Simulation summary

We ran r2SCAN meta-GGA on NaLaSb2O7 [Imma] and found that its mass density is 5.98 g/cm³, its formation energy with respect to competing phases is 36 meV atom⁻¹ and its cohesive energy per atom is 4.91 eV atom⁻¹. We ran r2SCAN meta-GGA on NbGa2 [Fddd] and found that its mass density is 7.79 g/cm³, its formation energy with respect to competing phases is 207 meV atom⁻¹, its cohesive energy per atom is 4.21 eV atom⁻¹ and its DOS at the Fermi level is 0.80 per eV per atom.